Relaxed structures from a DFT study of Ga on Si's site at the C core of the 90° Shockley partial in SiC (F-43m)

They can include metastable forms and reference structures, such as a clean host or a free molecule. Learned potentials proposed many of the starting structures, and made any amorphous part.

The defect in the dipole's cell (C288GaSi287, charge -1), relaxed in r2SCAN:
576
Lattice="15.0888 -15.1411 0.0158 16.9147 15.1411 -0.0209 0 0 12.3218" pbc="T T T"
Si 17.461 -12.289 0.016
C 12.053 -10.414 0.01
C 17.402 -10.415 0.017
C 8.434 -7.881 0.02
C 19.157 -7.871 0.012
Si 15.622 -7.264 0.007
Si 20.912 -7.257 0.005
C 15.645 -5.362 0.004
C 20.931 -5.382 0.006
Si 22.7 -4.788 0.022
Si 6.601 -4.695 0.011
C 22.755 -2.901 0.024
C 27.846 -2.917 0.007
C 6.524 -2.804 0.006
C 12.194 -2.822 0.002
C 17.539 -2.844 0
Si 2.874 -2.195 0.011
Si 14.033 -2.189 0.005
C 2.615 -0.31 0.032
C 14.292 -0.304 0.007
Si 0.81 0.323 0.004
Si 6.05 0.36 0.017
C 16.277 2.215 -0.001
C 27.267 2.158 0.005
Si 18.079 2.843 -0.005
Si 29.045 2.833 -0.008
Si 12.823 2.9 0
C 18.152 4.735 0.001
C 23.546 4.682 0.029
C 12.867 4.767 0.005
Si 25.349 5.332 0.005
Si 14.629 5.379 0.003
Si 19.949 5.355 0.005
C 9.343 7.241 -0.003
C 14.636 7.256 0.006
C 19.965 7.253 0.002
Si 11.105 7.852 0.019
Si 16.4 7.889 0
Si 21.754 7.888 0.007
C 11.083 9.715 0.047
C 16.363 9.775 -0.004
C 21.73 9.789 -0.004
Si 12.828 10.355 0.005
Si 18.127 10.41 -0.007
C 18.03 12.297 -0.015
Si 14.471 12.909 -0.017
Si 10.915 0.501 0.138
Si 23.542 2.756 0.065
Si 24.523 -2.324 0.17
C 25.057 -0.5 0.607
Si 8.814 0.505 1.165
C 26.591 -0.493 1.316
C 9.409 -2.732 1.449
C 13.052 -12.935 1.546
Si 14.816 -12.292 1.549
C 14.739 -10.406 1.548
C 20.036 -10.371 1.532
Si 16.511 -9.771 1.548
C 11.128 -7.885 1.547
C 21.786 -7.884 1.54
Si 12.934 -7.254 1.543
Si 18.264 -7.255 1.544
C 12.966 -5.351 1.547
C 18.294 -5.37 1.543
C 7.548 -5.297 1.548
Si 20.066 -4.757 1.545
Si 9.369 -4.661 1.508
Si 14.775 -4.731 1.542
C 20.151 -2.87 1.54
C 14.879 -2.833 1.548
Si 11.34 -2.152 1.526
Si 16.696 -2.206 1.538
C 22.172 -0.382 1.489
C 16.936 -0.316 1.527
Si 18.76 0.31 1.498
Si 30.174 0.314 1.511
C 3.264 2.22 1.536
C 13.646 2.225 1.542
C 18.959 2.2 1.528
C 8.45 2.318 1.465
Si 20.793 2.804 1.533
Si 4.983 2.902 1.517
Si 10.2 2.947 1.524
Si 15.424 2.852 1.541
C 15.494 4.739 1.542
C 20.844 4.71 1.543
C 26.242 4.667 1.539
C 10.221 4.796 1.538
Si 6.699 5.401 1.508
Si 11.989 5.382 1.544
Si 17.274 5.369 1.541
C 17.289 7.26 1.541
Si 13.748 7.874 1.547
Si 19.07 7.891 1.54
C 13.714 9.75 1.549
C 19.04 9.787 1.536
Si 15.463 10.396 1.536
Si 20.821 10.431 1.535
C 15.371 12.28 1.524
Si 17.109 12.931 1.524
C 16.887 14.82 1.519
Si 11.133 -9.801 1.551
C 16.493 -7.885 1.559
Si 23.55 -7.295 1.551
Si 7.542 -7.231 1.56
C 23.545 -5.446 1.559
Si 25.292 -4.838 1.625
C 3.824 -2.815 1.555
Si 21.924 -2.274 1.553
Si 26.966 -2.329 1.555
Si 5.611 -2.145 1.568
C 5.337 -0.26 1.613
C 11.756 -0.297 1.59
Si 3.481 0.34 1.565
Si 13.499 0.333 1.56
Si 26.27 2.729 1.552
Si 22.652 5.329 1.568
C 11.991 7.245 1.556
C 22.663 7.253 1.55
C 25.265 -2.995 1.715
C 24.383 2.107 1.657
Si 23.92 0.232 1.869
C 9.092 -0.276 2.893
Si 8.602 -2.104 3.021
C 29.279 -0.336 3.011
Si 21.34 0.267 3.019
Si 27.403 0.266 2.964
Si 7.579 2.946 3.014
C 7.584 4.8 3.042
C 15.716 -12.928 3.089
Si 17.467 -12.288 3.092
C 12.051 -10.421 3.089
C 17.399 -10.407 3.087
Si 13.838 -9.779 3.087
Si 19.152 -9.762 3.081
C 8.44 -7.883 3.096
C 13.823 -7.886 3.086
C 19.138 -7.891 3.083
Si 15.612 -7.258 3.085
Si 20.899 -7.277 3.08
Si 10.238 -7.231 3.084
C 15.645 -5.364 3.084
C 20.906 -5.418 3.085
C 10.256 -5.301 3.071
Si 22.67 -4.847 3.092
Si 12.084 -4.705 3.087
Si 17.431 -4.739 3.083
Si 6.652 -4.637 3.093
C 22.678 -3.02 3.089
C 27.849 -2.903 3.102
C 12.164 -2.804 3.096
C 17.536 -2.847 3.08
C 6.645 -2.67 3.092
Si 2.866 -2.199 3.089
Si 14.026 -2.191 3.09
Si 19.325 -2.226 3.077
C 2.623 -0.312 3.087
C 14.296 -0.304 3.111
C 19.547 -0.335 3.056
Si 0.823 0.324 3.071
Si 10.864 0.347 3.091
Si 16.104 0.324 3.086
C 11.015 2.239 3.06
C 16.284 2.214 3.078
C 21.657 2.157 3.096
C 27.243 2.164 3.065
C 5.825 2.348 3.068
Si 18.085 2.841 3.073
Si 29.034 2.822 3.06
Si 12.788 2.858 3.076
C 12.846 4.739 3.083
C 18.158 4.736 3.078
C 23.544 4.682 3.129
Si 25.352 5.329 3.086
Si 9.344 5.399 3.074
Si 14.617 5.365 3.082
Si 19.955 5.358 3.082
C 14.629 7.246 3.085
C 9.345 7.252 3.082
C 19.974 7.264 3.08
Si 11.11 7.848 3.102
Si 16.395 7.883 3.081
Si 21.769 7.905 3.085
C 11.093 9.7 3.129
C 16.36 9.77 3.077
C 21.761 9.829 3.075
Si 12.827 10.359 3.094
Si 18.124 10.407 3.074
C 18.025 12.294 3.064
Si 14.466 12.918 3.056
Si 6.015 0.499 3.216
Si 23.532 2.758 3.185
Si 24.357 -2.348 3.267
C 23.845 -0.514 3.732
Si 8.107 0.509 4.252
C 22.305 -0.503 4.404
C 26.734 -0.38 4.548
C 13.038 -12.938 4.622
Si 14.81 -12.297 4.629
C 14.736 -10.409 4.629
C 20.035 -10.368 4.629
Si 11.151 -9.779 4.63
Si 16.508 -9.774 4.627
C 11.138 -7.872 4.623
C 16.49 -7.888 4.612
C 21.788 -7.882 4.618
Si 18.261 -7.259 4.622
Si 23.551 -7.284 4.636
Si 7.54 -7.232 4.636
Si 12.939 -7.249 4.629
C 12.972 -5.351 4.622
C 18.288 -5.377 4.624
C 23.547 -5.429 4.645
C 7.548 -5.301 4.632
Si 20.06 -4.77 4.624
Si 9.366 -4.664 4.623
Si 14.778 -4.732 4.628
C 20.137 -2.894 4.621
C 3.807 -2.833 4.624
C 14.885 -2.838 4.623
C 9.402 -2.734 4.619
Si 21.906 -2.331 4.611
Si 26.96 -2.272 4.632
Si 16.698 -2.206 4.622
Si 5.575 -2.147 4.629
C 16.939 -0.317 4.621
Si 3.419 0.332 4.646
Si 13.435 0.344 4.646
Si 18.741 0.314 4.603
Si 30.154 0.311 4.571
C 3.257 2.22 4.62
C 13.635 2.227 4.619
C 18.948 2.205 4.617
C 8.439 2.319 4.55
Si 15.421 2.848 4.617
Si 20.774 2.819 4.621
Si 26.339 2.809 4.638
Si 4.979 2.907 4.619
Si 10.194 2.901 4.598
C 15.492 4.737 4.621
C 20.837 4.72 4.627
C 26.278 4.712 4.622
C 10.217 4.767 4.609
Si 22.645 5.341 4.649
Si 6.701 5.399 4.593
Si 11.983 5.372 4.626
Si 17.273 5.366 4.619
C 11.989 7.237 4.639
C 17.288 7.256 4.62
C 22.66 7.259 4.629
Si 13.748 7.868 4.627
Si 19.068 7.886 4.62
C 13.717 9.742 4.628
C 19.036 9.78 4.614
Si 15.462 10.397 4.616
Si 20.815 10.421 4.614
C 15.37 12.286 4.602
Si 17.11 12.932 4.602
C 16.889 14.823 4.584
Si 25.301 -4.826 4.684
C 25.28 -2.974 4.74
Si 11.297 -2.154 4.651
C 5.164 -0.286 4.682
C 11.575 -0.267 4.694
C 24.557 2.142 4.741
Si 24.989 0.259 4.954
C 7.826 -0.285 5.962
Si 21.512 0.258 6.049
C 10.27 -5.327 6.15
Si 8.321 -2.139 6.094
C 19.634 -0.338 6.103
C 29.361 -0.34 6.126
Si 27.568 0.265 6.082
C 21.688 2.158 6.138
C 5.875 2.254 6.145
Si 7.587 2.933 6.102
C 7.58 4.789 6.128
Si 9.344 5.387 6.148
C 18.03 12.297 6.146
Si 14.471 12.909 6.143
C 15.709 -12.929 6.171
Si 17.461 -12.289 6.168
C 12.053 -10.414 6.171
C 17.402 -10.415 6.159
Si 13.84 -9.773 6.174
Si 19.148 -9.744 6.16
C 8.434 -7.881 6.174
C 13.823 -7.882 6.169
C 19.157 -7.871 6.154
Si 15.622 -7.263 6.166
Si 20.912 -7.257 6.157
Si 10.235 -7.242 6.163
C 15.645 -5.362 6.168
C 20.931 -5.382 6.166
Si 22.7 -4.788 6.183
Si 6.601 -4.695 6.172
Si 12.095 -4.718 6.166
Si 17.43 -4.739 6.168
C 22.755 -2.901 6.184
C 27.846 -2.917 6.168
C 6.524 -2.804 6.167
C 12.194 -2.821 6.16
C 17.539 -2.843 6.162
Si 2.874 -2.195 6.172
Si 14.033 -2.189 6.161
Si 19.336 -2.224 6.154
C 2.615 -0.31 6.193
C 14.292 -0.304 6.16
Si 0.81 0.323 6.165
Si 16.092 0.325 6.151
Si 6.05 0.36 6.178
C 16.277 2.215 6.158
C 27.267 2.158 6.166
C 11.072 2.347 6.154
Si 18.079 2.843 6.155
Si 23.542 2.756 6.226
Si 29.045 2.833 6.156
Si 12.824 2.9 6.16
C 18.152 4.735 6.161
C 23.546 4.682 6.189
C 12.867 4.767 6.166
Si 25.349 5.332 6.165
Si 14.629 5.379 6.163
Si 19.949 5.355 6.165
C 9.343 7.241 6.158
C 14.636 7.257 6.167
C 19.965 7.253 6.163
Si 11.104 7.852 6.181
Si 16.4 7.889 6.161
Si 21.754 7.888 6.167
C 11.083 9.715 6.208
C 16.363 9.775 6.157
C 21.73 9.789 6.157
Si 12.828 10.355 6.166
Si 18.127 10.41 6.154
Si 24.523 -2.324 6.331
Si 10.915 0.501 6.299
C 25.057 -0.501 6.767
Si 8.814 0.505 7.327
C 26.591 -0.495 7.476
C 16.543 -7.921 7.619
C 9.41 -2.732 7.609
C 22.173 -0.382 7.65
C 8.449 2.318 7.627
C 13.051 -12.937 7.708
Si 14.815 -12.288 7.712
C 14.738 -10.405 7.71
C 20.032 -10.368 7.691
Si 11.128 -9.803 7.714
Si 16.513 -9.765 7.696
C 11.109 -7.887 7.698
C 21.779 -7.883 7.699
Si 12.92 -7.263 7.718
Si 18.258 -7.261 7.693
Si 23.546 -7.295 7.711
Si 7.543 -7.231 7.719
C 12.967 -5.352 7.709
C 18.293 -5.37 7.705
C 23.544 -5.446 7.72
C 7.549 -5.297 7.708
Si 20.062 -4.758 7.707
Si 9.37 -4.663 7.669
Si 14.779 -4.716 7.716
C 20.152 -2.869 7.701
C 3.824 -2.814 7.716
C 14.874 -2.815 7.699
Si 21.924 -2.274 7.714
Si 26.966 -2.33 7.715
Si 11.342 -2.152 7.688
Si 16.696 -2.201 7.701
Si 5.61 -2.145 7.729
C 11.758 -0.297 7.75
C 16.936 -0.311 7.686
Si 3.48 0.344 7.725
Si 13.501 0.331 7.719
Si 18.761 0.312 7.659
Si 30.174 0.314 7.672
C 3.261 2.226 7.694
C 13.647 2.224 7.702
C 18.96 2.202 7.689
Si 26.267 2.727 7.713
Si 20.794 2.805 7.694
Si 4.981 2.905 7.677
Si 10.2 2.947 7.686
Si 15.425 2.852 7.701
C 15.495 4.739 7.703
C 20.844 4.71 7.703
C 26.238 4.664 7.699
C 10.22 4.795 7.699
Si 22.652 5.329 7.728
Si 6.695 5.402 7.668
Si 11.989 5.382 7.706
Si 17.274 5.369 7.702
C 11.99 7.244 7.718
C 17.29 7.26 7.702
C 22.664 7.252 7.71
Si 13.748 7.874 7.708
Si 19.07 7.891 7.701
C 13.714 9.75 7.71
C 19.04 9.787 7.697
Si 15.463 10.396 7.697
Si 20.821 10.431 7.696
C 15.371 12.28 7.685
Si 17.109 12.931 7.685
C 16.887 14.82 7.68
Si 25.291 -4.839 7.786
C 5.336 -0.259 7.775
C 24.381 2.107 7.817
C 25.264 -2.996 7.876
Si 23.92 0.232 8.03
C 9.093 -0.276 9.054
Si 27.4 0.263 9.124
C 15.714 -12.927 9.25
C 12.036 -10.44 9.25
C 17.395 -10.403 9.248
Si 13.818 -9.776 9.248
Si 19.144 -9.757 9.242
C 13.716 -7.926 9.247
C 19.132 -7.888 9.244
Ga 15.604 -7.255 9.246
Si 20.89 -7.276 9.241
Si 10.234 -7.234 9.245
C 20.905 -5.417 9.246
C 10.256 -5.303 9.232
C 15.65 -5.253 9.245
Si 12.087 -4.708 9.248
Si 17.423 -4.724 9.244
C 17.547 -2.83 9.241
Si 2.866 -2.198 9.25
Si 19.327 -2.219 9.238
Si 8.603 -2.104 9.182
C 2.623 -0.309 9.248
C 19.55 -0.33 9.217
C 29.278 -0.337 9.172
Si 0.822 0.326 9.231
Si 16.104 0.326 9.247
Si 21.341 0.269 9.179
C 11.015 2.238 9.221
C 16.285 2.216 9.239
C 27.237 2.156 9.225
C 5.822 2.35 9.229
Si 18.086 2.842 9.234
Si 29.026 2.816 9.221
Si 7.577 2.947 9.175
Si 12.789 2.856 9.237
C 12.846 4.737 9.244
C 18.158 4.737 9.239
C 7.581 4.801 9.203
Si 25.35 5.328 9.247
Si 9.342 5.399 9.234
Si 14.618 5.364 9.243
Si 19.955 5.358 9.243
C 14.629 7.246 9.246
C 9.341 7.252 9.243
C 19.975 7.264 9.241
Si 16.396 7.883 9.242
Si 21.77 7.905 9.246
C 16.36 9.77 9.238
C 21.761 9.829 9.236
Si 18.124 10.407 9.235
C 18.025 12.295 9.225
Si 14.465 12.918 9.217
Si 17.463 -12.28 9.253
C 8.435 -7.885 9.257
Si 22.668 -4.848 9.253
Si 6.653 -4.638 9.254
C 22.678 -3.02 9.25
C 27.849 -2.903 9.263
C 12.165 -2.804 9.257
C 6.646 -2.67 9.253
Si 14.028 -2.187 9.252
C 14.296 -0.3 9.273
Si 10.866 0.346 9.252
C 21.658 2.158 9.257
Si 23.531 2.757 9.346
C 23.542 4.681 9.289
Si 11.107 7.847 9.263
C 11.092 9.699 9.29
Si 12.827 10.358 9.255
Si 24.357 -2.349 9.428
Si 6.013 0.501 9.377
C 23.846 -0.514 9.892
Si 8.106 0.51 10.411
C 22.306 -0.503 10.565
C 26.734 -0.382 10.71
Si 30.153 0.311 10.732
C 8.439 2.32 10.71
C 16.889 14.823 10.745
C 13.037 -12.94 10.783
Si 14.809 -12.293 10.788
C 14.734 -10.409 10.789
C 20.03 -10.365 10.792
Si 11.146 -9.781 10.789
Si 16.511 -9.768 10.801
C 11.119 -7.874 10.794
C 21.781 -7.881 10.782
Si 12.925 -7.258 10.777
Si 18.255 -7.265 10.796
Si 23.546 -7.284 10.798
Si 7.542 -7.233 10.798
C 12.973 -5.353 10.782
C 18.288 -5.377 10.784
C 23.546 -5.429 10.806
C 7.548 -5.301 10.794
Si 20.056 -4.771 10.783
Si 25.3 -4.827 10.845
Si 9.367 -4.665 10.783
Si 14.783 -4.717 10.776
C 20.138 -2.893 10.782
C 3.807 -2.833 10.784
C 14.88 -2.82 10.795
C 9.403 -2.735 10.78
Si 21.906 -2.331 10.772
Si 26.96 -2.273 10.793
Si 11.299 -2.155 10.812
Si 16.698 -2.201 10.781
Si 5.575 -2.146 10.789
C 5.163 -0.285 10.843
C 16.939 -0.312 10.783
Si 3.418 0.335 10.807
Si 13.437 0.343 10.809
Si 18.742 0.316 10.764
C 3.254 2.226 10.783
C 13.636 2.226 10.782
C 18.948 2.207 10.778
Si 15.422 2.848 10.778
Si 20.774 2.819 10.782
Si 26.337 2.807 10.798
Si 4.977 2.91 10.781
Si 10.194 2.901 10.759
C 15.492 4.737 10.782
C 20.838 4.72 10.788
C 26.273 4.709 10.784
C 10.216 4.767 10.769
Si 22.646 5.341 10.81
Si 6.697 5.4 10.755
Si 11.983 5.371 10.787
Si 17.274 5.366 10.78
C 11.988 7.237 10.799
C 17.289 7.256 10.781
C 22.661 7.259 10.791
Si 13.747 7.868 10.788
Si 19.069 7.887 10.781
C 13.717 9.742 10.789
C 19.036 9.78 10.774
Si 15.462 10.397 10.777
Si 20.815 10.421 10.775
C 15.37 12.286 10.763
Si 17.11 12.933 10.763
C 16.54 -7.925 10.875
C 25.279 -2.975 10.901
C 11.576 -0.268 10.856
C 24.555 2.14 10.903
Si 24.988 0.258 11.115
C 7.825 -0.285 12.121
Si 21.512 0.258 12.209
Si 27.568 0.265 12.242
C 15.709 -12.929 12.331
Si 13.84 -9.773 12.327
Si 19.148 -9.744 12.327
C 13.823 -7.882 12.327
Si 10.235 -7.241 12.327
C 10.27 -5.327 12.313
Si 12.095 -4.718 12.319
Si 17.43 -4.739 12.321
Si 19.336 -2.224 12.313
Si 8.321 -2.139 12.254
C 19.634 -0.338 12.263
C 29.361 -0.34 12.287
Si 16.092 0.325 12.314
C 21.688 2.158 12.299
C 5.875 2.254 12.305
C 11.072 2.347 12.314
Si 7.587 2.934 12.263
C 7.58 4.789 12.288
Si 9.344 5.387 12.308
